InSb (F-43m) with Be replacing 1.56% of the In atoms (2.3×10²⁰ cm⁻³) (neutral impurity centers of point symmetry -43m, periodically repeated, lattice vectors from the r2SCAN+rVV10 pristine crystal) was studied in r²SCAN (remark: not checked against measurements), where its average Be nearest-neighbor distance equals 2.516 angstrom, its off-centre displacement of beryllium equals 0.00 angstrom and its average nearest-neighbor distance of the replaced atom in the undoped crystal equals 2.824 angstrom. SiGe (F-43m) with Be on 1.56% of the Ge sites (3.7×10²⁰ cm⁻³) (ordered alloy, periodic array of neutral dopants, at the undoped r2SCAN lattice, site symmetry -43m) was studied in r²SCAN (remark: not checked against measurements), where its average Be nearest-neighbor distance equals 2.220 angstrom, its off-centre displacement of beryllium equals 0.00 angstrom and its average nearest-neighbor distance of the replaced atom in the undoped crystal equals 2.402 angstrom.